Compound; Space group; System; Functional; Defect formation energy [eV]
CdSiAsP; I212121; neutral V(Cd) defect, in the cadmium-rich limit; r2SCAN+rVV10; 2.69